initially bare tetragonal SrTiO3(001), TiO2-ended, after adsorbing 5.0 HCl per nm², 1.21 nm² cell by HSE06//r²SCAN+rVV10 (remark: a rebuilt layer, which a real surface needn't reach) => valence band maximum of the slab's upper half relative to vacuum -8.37 eV, local LUMO energy in the slab's upper half (vacuum level as zero) -4.85 eV